Computed values

Hf2MoPtSi2 (Pmn21, no. 31) by PET-MAD-S 1.6 (machine-learned potential) -> Hill shear modulus 99.20 GPa, Young's modulus (Voigt–Reuss–Hill average) 250.7 GPa, Poisson's ratio (Hill) 0.264, polycrystalline P-wave velocity 5.090 km s⁻¹, transverse wave speed c_T in a polycrystalline solid 2.883 km s⁻¹, Debye temperature from elastic constants 376.2 K
Pd2AuBi4 (R-3m, no. 166), (10-11) surface plane, slab thickness = 11.8 Å by DFT (PBEsol) (remark: doubtful) -> density of electronic states g(E) within roughly 0.2 eV on either side of the Fermi level 0.338 states/eV per atom
Hf2VS3Se3 (Cm, no. 8) by rVV10 -> V/N 22.6 Å^3/atom
Nb2CN (Cmc21, no. 36) by SevenNet-0 (machine-learned potential) -> formation enthalpy -0.56 eV per atom
TaNb3N4O4 (C2, no. 5) by PBEsol+DMFT -> largest long-lived d-shell local moment in the paramagnetic state 0.044 μB, largest instantaneous d-shell moment m_inst 1.448 μB
Ti2MoAu (P4/mmm, no. 123) by DFT (r2SCAN) -> density of electronic states g(E) within roughly 0.2 eV on either side of the Fermi level 0.768 states/eV per atom, average electron speed at the Fermi level 3.658 10⁵ m/s
InAl3SbAs3 (P1) by r2SCAN+SOC (remark: doubtful: it includes the strain energy of another functional's geometry) -> mixing enthalpy with respect to Cm InAl3Sb4 and Cm InAl3As4 22.56 meV per atom
Hf4RuRh3 (I4/mmm, no. 139), (100) surface plane, slab thickness = 4.5 Å by HISS (remark: doubtful: it includes the strain energy of another functional's geometry) -> surface energy γ 1.81 J/m^2
LaPdCuSn2 (P21/m), (010) surface, 8.9 Å film by DFT (PBEsol) -> work function φ 4.07 eV
Ga2AlAs3 (P3m1, no. 156), point defect Si(Al) (site 2 of 2), on 1 of 6 sublattice sites by PBEsol+U -> calculated max. energy gap near E_F 0.536 eV, calculated gap between the highest occupied and lowest unoccupied levels 0.000 eV
RbC (Pnma, no. 62), (010) surface plane, slab thickness = 9.4 Å by DFT (r2SCAN) -> IP 3.04 eV
α-lead dioxide (Pbcn, no. 60), (010) surface plane, slab thickness = 14.8 Å by HSE12s (remark: doubtful: it includes the strain energy of another functional's geometry) -> surface energy γ 1.02 J/m^2
Ca3YNi8 (Cm, no. 8) by HSEsol -> density of electronic states g(E) within roughly 0.4 eV on either side of the Fermi level 0.509 states/eV per atom
TaW2MoP4 (P-6m2), S substituting for P (next to 3 Ta and 3 W), 1 in 16 by DFT (PBEsol) -> density of electronic states g(E) within roughly 0.4 eV on either side of the Fermi level 0.404 states/eV per atom
Hf2ZrNbN4 (I-4m2, no. 119) by DFT (PBEsol) -> density of electronic states g(E) within roughly 0.2 eV on either side of the Fermi level 0.373 states/eV per atom, Hill shear modulus 163.1 GPa, Young's modulus (Voigt–Reuss–Hill average) 412.1 GPa, elastic modulus C11 645.4 GPa, elastic modulus C12 113.0 GPa, elastic modulus C13 112.3 GPa
Ti6Sn2O (P-3m1, no. 164), (0001) surface plane, slab thickness = 4.7 Å by DFT (PBEsol) -> surface energy γ 1.94 J/m^2
InGa4P5 (R3m, no. 160), (11-20) surface plane, slab thickness = 3.9 Å by hybrid DFT (HSE06) -> E_vac − E_CBM 3.45 eV
CaMo2O4 (Cmcm, no. 63), neutral point defect v(Ca), 42-atom supercell, elemental reference states by DFT (PBEsol) -> E_form 2.37 eV
Cd4Zn2Se5Te (Cm, no. 8), neutral point defect v(Zn) (next to 2 Se and 2 Te), 36-atom supercell, elemental reference states by PET-OMat-S+D3(BJ) (machine-learned potential) -> E_form 2.45 eV
sodium tin bromide (Cmc21, no. 36), two-dimensional (2D) nanosheet, 2-layer stack by rVV10 -> E_vac − E_CBM 4.29 eV
Ti3Ta3Si4 (C2, no. 5), neutral point defect v(Ti) (site 1 of 2), cell size N_atoms = 30 by DFT (r2SCAN) -> average outward displacement of the defect's nearest neighbors -0.132 Å, maximum atomic displacement in the host lattice 0.214 Å
InAl3O6 (Cm, no. 8) by DFT (PBEsol) -> V/N 10.0 Å^3/atom
copper germanium telluride (Cm, no. 8), point defect W(Ge), on 1 of 5 sublattice sites by DFT (r2SCAN) -> lattice parameter along the a axis 7.322 Å, unit-cell edge length b 12.63 Å, cell parameter along the c axis 4.281 Å, mean dopant-site bond length (CN = 4) 2.576 Å, relative change in mean atomic volume -0.059 %
Ga4AlAsSb4 (Imm2, no. 44), neutral point defect v(Ga) (site 1 of 4), cell size N_atoms = 30 by DFT (r2SCAN) -> average outward displacement of the defect's nearest neighbors -0.158 Å, maximum atomic displacement in the host lattice 0.273 Å